Computed values

r2SCAN+rVV10 gives TaNb2Se4S2 (space group Cm, #8) an unsigned on-site spin magnetic moment (Ta, w/ SOC) of 0.00 μB.
DFT (r2SCAN) gives TiW5Cr6 (space group Immm) an unsigned on-site spin magnetic moment (Ti, w/ SOC) of 0.21 μB, an unsigned on-site spin magnetic moment (W, w/ SOC) of 0.22 μB, an unsigned on-site spin magnetic moment (Cr, w/ SOC) of 0.53 μB and a net spin moment with SOC of 1.48 μB per formula unit.
DFT (r2SCAN) gives Ti3Mn2Ir (space group P4/mmm, #123) an unsigned on-site spin magnetic moment (Mn, w/ SOC) of 1.11 μB and a net spin moment with SOC of 0.70 μB per formula unit.
DFT (r2SCAN) gives HfZrFeSi2 (space group C2/m) an unsigned on-site spin magnetic moment (Fe, w/ SOC) of 1.64 μB.